Crystal; Space group; Method; Energy of formation [eV per atom]
HInO2; #31; PBE; -1.4
Sb2Sn2Te5; #160; rev-vdW-DF2; -0.2